Q: What does PBEsol+DMFT give for the (0001) surface plane of rhombohedral Ti₂Pd₂Sn intermetallic (R3̄m) (thickness t = 9.5 Å)?
A: The largest long-lived d-shell local moment in the paramagnetic state is 0.376 μ_B, the largest instantaneous d-shell magnetic moment is 1.692 μ_B and the m*/m_band is 1.344.

Task: estimate the PBEsol+DMFT result for a Cu-for-Co substitution (Cu(Co)) (site 2 of 4) in trigonal cobalt monoaluminide (P3m1) (dopant: Cu, 25%).
Answer: largest long-lived d-shell local moment in the paramagnetic state 0.544 μ_B and largest instantaneous d-shell magnetic moment 1.493 μ_B

Q: What does PBEsol+DMFT give for tetragonal Sc₄Co₃Ga intermetallic (P4/mmm)?
A: The largest long-lived d-shell local moment in the paramagnetic state is 0.256 μ_B and the largest instantaneous d-shell magnetic moment is 1.430 μ_B.

Q: What does PBEsol+DMFT give for monoclinic ZrMn₃In₆ intermetallic (Pm)?
A: The largest long-lived d-shell local moment in the paramagnetic state is 3.658 μ_B and the largest instantaneous d-shell magnetic moment is 3.775 μ_B.

Q: What does PBEsol+DMFT give for a Ga-for-In substitution (Ga(In)) (4-fold site) in rhombohedral magnesium manganese indium sulfide MgMnIn₄S₈ (R3m) (1 in every 8 substituted) (remark: not the ground state)?
A: The largest long-lived d-shell local moment in the paramagnetic state is 4.495 μ_B and the largest instantaneous d-shell magnetic moment is 4.539 μ_B.

Q: What does PBEsol+DMFT give for a Lu-for-Mo substitution (Lu(Mo)) in wolframite-type nickel(II) molybdate (1 in every 8 substituted) (remark: not the ground state)?
A: The largest long-lived d-shell local moment in the paramagnetic state is 1.786 μ_B and the largest instantaneous d-shell magnetic moment is 1.855 μ_B.

Task: estimate the PBEsol+DMFT result for Sn substituting for Zr (site 2 of 4) in Zr4NbC2N3 (R3m) (25% Sn).
Answer: largest long-lived d-shell local moment in the paramagnetic state 0.130 μ_B and largest instantaneous d-shell magnetic moment 1.598 μ_B

Q: What does PBEsol+DMFT give for tetragonal Sr₄Ti₂MoRuO₁₂ (I4/mmm)?
A: The largest long-lived d-shell local moment in the paramagnetic state is 0.064 μ_B and the largest instantaneous d-shell magnetic moment is 1.567 μ_B.

Q: What does PBEsol+DMFT give for tetragonal Sc₄Rh₃Cu intermetallic (P4/mmm)?
A: The largest long-lived d-shell local moment in the paramagnetic state is 0.053 μ_B and the largest instantaneous d-shell magnetic moment is 1.172 μ_B.

Q: What does PBEsol+DMFT give for Rh3Ni (Pm-3m)?
A: The largest long-lived d-shell local moment in the paramagnetic state is 0.288 μ_B, the largest instantaneous d-shell magnetic moment is 1.302 μ_B and the m*/m_band is 1.485.

Q: What does PBEsol+DMFT give for Mn substituting for Cu in CuBS2 (I-42d) (1 in 8)?
A: The largest long-lived d-shell local moment in the paramagnetic state is 3.713 μ_B and the largest instantaneous d-shell magnetic moment is 3.779 μ_B.

Task: estimate the PBEsol+DMFT result for the neutral Co vacancy (V(Co)) in tetragonal Mo₂CoNi intermetallic (I4/mmm) (32-atom supercell).
Answer: largest long-lived d-shell local moment in the paramagnetic state 0.467 μ_B and largest instantaneous d-shell magnetic moment 1.771 μ_B

Q: What does PBEsol+DMFT give for a N-for-C substitution (N(C)) (3-fold site) in monoclinic yttrium chromium carbide Y₂Cr₂C₃ (C2/m) (1 in every 12 substituted)?
A: The largest long-lived d-shell local moment in the paramagnetic state is 0.308 μ_B and the largest instantaneous d-shell magnetic moment is 1.917 μ_B.

Task: estimate the PBEsol+DMFT result for a Pd-for-Zr substitution (Pd(Zr)) in orthorhombic zirconium pentatelluride (Cmcm) (1 in every 6 substituted).
Answer: largest long-lived d-shell local moment in the paramagnetic state 0.028 μ_B and largest instantaneous d-shell magnetic moment 0.707 μ_B

Q: What does PBEsol+DMFT give for monoclinic potassium cobalt copper phosphide K₈CoCuP₄ (P2/m)?
A: The largest long-lived d-shell local moment in the paramagnetic state is 1.874 μ_B and the largest instantaneous d-shell magnetic moment is 1.992 μ_B.

Task: estimate the PBEsol+DMFT result for V2WSi6 (C222).
Answer: largest long-lived d-shell local moment in the paramagnetic state 0.231 μ_B, largest instantaneous d-shell magnetic moment 1.828 μ_B and m*/m_band 1.190

Task: estimate the PBEsol+DMFT result for the neutral Nb vacancy (Vac(Nb)) in hexagonal vanadium niobium oxide VNbO₄ (P6̄m2) (24-atom supercell).
Answer: largest long-lived d-shell local moment in the paramagnetic state 0.524 μ_B and largest instantaneous d-shell magnetic moment 1.588 μ_B

Task: estimate the PBEsol+DMFT result for a W-for-Ir substitution (W(Ir)) in L12 TiIr₃ (Pm3̄m) (dopant: W, 8.33%).
Answer: largest long-lived d-shell local moment in the paramagnetic state 0.059 μ_B and largest instantaneous d-shell magnetic moment 1.564 μ_B

Task: estimate the PBEsol+DMFT result for the neutral Pd vacancy (V(Pd)) (next to 2 Au, 8 Pd and 2 Sn) in orthorhombic Pd₈AuSn₂ intermetallic (Immm) (33-atom supercell).
Answer: largest long-lived d-shell local moment in the paramagnetic state 0.022 μ_B and largest instantaneous d-shell magnetic moment 0.672 μ_B

Q: What does PBEsol+DMFT give for trigonal diiron silicide (P3̄m1)?
A: The largest long-lived d-shell local moment in the paramagnetic state is 2.319 μ_B and the largest instantaneous d-shell magnetic moment is 2.586 μ_B.

Q: What does PBEsol+DMFT give for RbCrS2O8 (P-3)?
A: The largest long-lived d-shell local moment in the paramagnetic state is 2.944 μ_B and the largest instantaneous d-shell magnetic moment is 3.076 μ_B.

Task: estimate the PBEsol+DMFT result for cubic CrRh₃ intermetallic (Pm3̄m).
Answer: largest long-lived d-shell local moment in the paramagnetic state 1.622 μ_B and largest instantaneous d-shell magnetic moment 2.623 μ_B

Q: What does PBEsol+DMFT give for Fe substituting for Cr in CrAl3 (I4/mmm) (1 in 8)?
A: The largest long-lived d-shell local moment in the paramagnetic state is 1.826 μ_B and the largest instantaneous d-shell magnetic moment is 2.564 μ_B.

Task: estimate the PBEsol+DMFT result for Mg substituting for Mn (site 2 of 2) in CaMn2SnO6 (R3) (1 in 8).
Answer: largest long-lived d-shell local moment in the paramagnetic state 4.797 μ_B and largest instantaneous d-shell magnetic moment 4.817 μ_B